{"compound": "otherwise hydrogen-covered silicon (110) face", "system": "band of the Ge-H stretch of GeH bonded to Ge and two Si (one mode per cell) at the reacting site before the step CH3* + H* → CH4(g) (at two bonded surface atoms (Ge-CH3 and Ge-H)), 1.3 nm² supercell", "method": "DFT (PBEsol)", "harmonic normal-mode frequency [cm-1]": 1994}
{"compound": "amorphous ternary oxide containing gallium and zinc in a mole ratio of 1 to 5", "system": "Zn atom (bonded to 4 O; 3.81 Å from the defect) at an O vacancy holding one H (charge -1; as H on metal; the missing O was bonded to 4 Zn; nearest metals Zn at 1.6 Å, Zn at 1.7 Å, Zn at 1.7 Å, Zn at 2.2 Å and Zn at 3.5 Å)", "method": "r2SCAN meta-GGA", "remark": "such values missed their lab check; a learned potential made the glass; metals trap two of the electrons, and in HSE06 such forms are almost never as stable as charge +1", "nuclear quadrupole coupling constant C_Q of ⁶⁷Zn [MHz]": -32.9, "asymmetry parameter of the nuclear quadrupole interaction": 0.84}